First-principles data

Task: estimate the transition-state theory on RPBE//r²SCAN+rVV10 result for the etch step (*O)3SiF + HF(g) + HF(g) → (*O)2SiF2 + *OH + HF(g) (HF breaking the Si-O back bond, with a second HF as the proton's relay) on OH-covered amorphous SiO2 (4.1 nm⁻²) (at a site where one Si atom starts bonded to F at 1.59, O at 1.60, O at 1.62, O at 1.63 Å, 1.45 nm² cell) (remark: r2SCAN+rVV10 missed its lab check on barriers; a higher saddle may lie on the way; one patch of a glass that a learned potential made; one site of one small amorphous model; the reference surface relaxed to a lower form; the surface is metastable, as it has a lower form).
Answer: log10 of the rate constant of crossing the barrier in s⁻¹ (from the adsorbed state, 25 °C) -7.0, log10 of the rate constant of crossing the barrier in s⁻¹ (from the adsorbed state, 250 °C) 1.0 and log10 of the rate constant of crossing the barrier in s⁻¹ (from the adsorbed state, 600 °C) 5.3